Simulation summary

1. clean, fully strained Si<sub>0.5</sub>Ge<sub>0.5</sub>(001)-2×1, lattice-matched in plane to Si (strain −2.0%), reaction AsH3(g) → AsH2* + H* (dissociative adsorption) at the two atoms of one dimer (bare Si and bare Si), 2.36 nm² cell: transition-state theory on RPBE//r2SCAN+rVV10 (remark: r2SCAN+rVV10 missed its lab check on barriers; one random arrangement of the alloy) log10[k(800 °C)/s⁻¹], starting from the adsorbed state 9.6, log10[k(1000 °C)/s⁻¹], starting from the adsorbed state 10.1
2. H-terminated Si(001)-(2×1) under +3.0% biaxial strain, reaction Si2H6(g) + H* → SiH3* + SiH4(g) (exchange with a surface group; the molecule's Si atom gives one of its own H atoms to the leaving group, and takes the surface's) at a surface Si atom, 2.51 nm² cell: transition-state theory on r2SCAN+rVV10 (remark: not checked against measurements) log10[k(800 °C)/s⁻¹], starting from the adsorbed state 4.1, log10[k(1000 °C)/s⁻¹], starting from the adsorbed state 5.5
3. uncovered (0001) surface of beta-phase Si<sub>3</sub>N<sub>4</sub>, etch step CHF3(g) → CHF (on 1 N) + 2 F (each on 1 Si), with the surface's Si-N parted (CHF3 breaking its C-F bond), 1.50 nm² cell: transition-state theory on r2SCAN+rVV10 (remark: not checked against measurements; the surface is metastable, as it has a lower form) log10 of the first-order rate constant (s⁻¹) for crossing the barrier from the path's starting structure at 25 °C 10.4, log10 of the first-order rate constant (s⁻¹) for crossing the barrier from the path's starting structure at 250 °C 11.5, log10 of the first-order rate constant (s⁻¹) for crossing the barrier from the path's starting structure at 600 °C 12.0
4. OH-covered a-SiO<sub>2</sub> with 4.1 OH nm⁻², reaction O-H* + O-Mg(C5H5)* → (O)2Mg* + CpH (later ligand exchange; following O-H* + MgCp2 → O-Mg(C5H5)* + CpH; the grafted Mg is bonded to one O and one OH of the surface), 1.45 nm² cell: transition-state theory on r2SCAN+rVV10 (remark: this method missed its lab check on barriers; one patch of a glass that a learned potential made; the products lie above the transition state) log10 of the rate constant in s⁻¹ at 100 °C 6.4, log10 of the rate constant in s⁻¹ at 200 °C 7.7, log10 of the rate constant in s⁻¹ at 300 °C 8.6, log10 of the rate constant in s⁻¹ at 400 °C 9.2
5. H-covered 4H-SiC(0001) with one adatom bound to each topmost Si, etch step (*C)3SiH + HF(g) + HF(g) → (*C)3SiF + HF(g) + H2(g) (HF replacing H, with a second HF as the proton's relay), 0.98 nm² cell: transition-state theory on HSE06-D3(BJ)//r2SCAN+rVV10 with a CCSD(T) cluster correction (remark: r2SCAN+rVV10 missed its lab check on barriers; on the hexagonally stacked one of this polytype's two terraces) log base 10 of the per-second reaction rate constant of the adsorbed species at 25 °C -19.9, log base 10 of the per-second reaction rate constant of the adsorbed species at 250 °C -6.9, log base 10 of the per-second reaction rate constant of the adsorbed species at 600 °C -0.1
6. OH-covered a-HfO<sub>2</sub> with 6.7 OH nm⁻², reaction O-H* + HfCl4 → O-HfCl3* + HCl (first ligand exchange), 1.19 nm² cell: transition-state theory on r2SCAN+rVV10 (remark: this method missed its lab check on barriers; one patch of a glass that a learned potential made; the products lie above the transition state) log10[k(100 °C)/s⁻¹], starting from the adsorbed state -2.2, log10[k(200 °C)/s⁻¹], starting from the adsorbed state 0.9, log10[k(300 °C)/s⁻¹], starting from the adsorbed state 2.8, log10[k(400 °C)/s⁻¹], starting from the adsorbed state 4.2
7. H-terminated Ge(111) with one H per top-layer Ge atom, reaction Ge-H* + Hf(NMe2)4 → Ge-Hf(NMe2)3* + HNMe2 (ligand exchange on a hydrogen-ended surface), 1.25 nm² cell: transition-state theory on ωB97M-V//r2SCAN+rVV10 (remark: not checked against measurements) log10[k(100 °C)/s⁻¹], starting from the adsorbed state 3.9, log10[k(200 °C)/s⁻¹], starting from the adsorbed state 5.7, log10[k(300 °C)/s⁻¹], starting from the adsorbed state 6.8, log10[k(400 °C)/s⁻¹], starting from the adsorbed state 7.6
8. hydroxylated α-Al<sub>2</sub>O<sub>3</sub>(0001) with 15.3 bridging OH/nm², reaction O-H* + SiPh(OMe)3 → O-SiPh(OMe)2* + MeOH (first ligand exchange), 1.37 nm² cell: transition-state theory on ωB97M-V//r2SCAN+rVV10 (remark: r2SCAN+rVV10 missed its lab check on barriers; a higher saddle may lie on the way) log10[k(100 °C)/s⁻¹], starting from the adsorbed state -5.6, log10[k(200 °C)/s⁻¹], starting from the adsorbed state -1.8, log10[k(300 °C)/s⁻¹], starting from the adsorbed state 0.6, log10[k(400 °C)/s⁻¹], starting from the adsorbed state 2.4
9. Ru(0001), with a quarter layer of O in hcp hollows (2×2), reaction H2S → SH* + H* (dissociative adsorption), 1.01 nm² cell: transition-state theory on r2SCAN+rVV10 (remark: this method missed its lab check on barriers) log10[k(100 °C)/s⁻¹], starting from the adsorbed state 8.2, log10[k(200 °C)/s⁻¹], starting from the adsorbed state 9.2, log10[k(300 °C)/s⁻¹], starting from the adsorbed state 9.8, log10[k(400 °C)/s⁻¹], starting from the adsorbed state 10.3